Simulation summary

When bulk GaS (phase not stated) is measured, the smallest direct gap is 3.05 eV (single crystal, 77 K). At the LDA level, a sheet of GaS (P-6m2) (3 layers) shows a calculated smallest direct gap of 1.910 eV.
At the r2SCAN+D3(BJ) level, orthorhombic In2Al2AsPBi2 (Cmm2, No. 35) (remark: doubtful: it includes the strain energy of another functional's geometry) shows a mixing energy relative to InAlAsBi and InAlPBi in the Pmm2 structure of 0.475 meV atom⁻¹.
According to r²SCAN, a neutral vacancy on the Cu sublattice (V_{Cu}) in rhombohedral copper gallium sulfide (R-3m, No. 166) (28 atoms/cell) has a DOS within ~0.4 eV of E_F of 0.393 states/eV per atom.
At the RPBE level, NiSi2 (Fm-3m) shows a calculated VBM–CBM gap of 0.00 eV.
According to GGA-PBE, the (0001) surface of K2O (P-3) (13.6 Å film) has a surface energy of 0.00 J/m^2.
At the TPSS level, monoclinic Hf4Ta3NbRe4 (P2/m, No. 10) shows a DOS within ~0.4 eV of E_F of 0.498 states/eV per atom.
According to r2SCAN+rVV10, tistarite (titanium(III) oxide) (remark: doubtful) has a DOS within ~0.4 eV of E_F of 0.418 states/eV per atom.
At the GGA-PBEsol level, a (001)-oriented surface of monoclinic CoCu5 (P2/m, No. 10) (6.2 Å slab) shows a mean NN distance of 2.473 Å, a separation of the film's two opposite outermost atomic planes of 4.079 Å and a minimum nearest-neighbour distance of 2.473 Å.
At the SevenNet-0+D3(BJ) (machine-learned potential) level, Sn substituting for As (site 3 of 3) in Al6PAs3Sb2 (P1) (1 in 6) shows a substitution energy of 1.46 eV.
At the GGA-PBE level, tetragonal Al2MnCu (P4/mmm, No. 123) shows a formation enthalpy of -0.25 eV/atom.
According to PBEsol+D3(BJ), a (010)-oriented surface of monoclinic Ga3AlAs4 (Cm, No. 8) (9.9 Å slab) has a valence band maximum below the vacuum level of 5.20 eV.
According to r²SCAN, neutral Ir on the Y site (Ir_{Y}) in cubic Laves phase YIr2 (24 atoms/cell) has a mean outward displacement of first-shell atoms from the defect site of -0.061 Å and a greatest distance moved by any host atom of 0.241 Å.
According to GGA-PBEsol, a neutral vacancy on the Ta sublattice (V_{Ta}) in hexagonal TaMoC2 (P-6m2, No. 187) (36 atoms/cell) has a mean outward displacement of first-shell atoms from the defect site of 0.104 Å and a greatest distance moved by any host atom of 0.124 Å.
At the PBEsol+D3(BJ) level, a (100)-oriented surface of orthorhombic RbAuS (Cmcm, No. 63) (16.5 Å slab) shows a valence band maximum below the vacuum level of 4.29 eV.
At the GGA-PBEsol level, tetragonal Ba2WTeO8 (I-4, No. 82) (remark: doubtful: it includes the strain energy of another functional's geometry) shows a mixing energy relative to BaWO4 and BaTeO4 in the I41/a structure of 0.648 meV atom⁻¹.
At the PET-OMat-S (machine-learned potential) level, cubic Y3InN4 (Pm-3m, No. 221) shows an atomic volume of 14.4 Å³ per atom.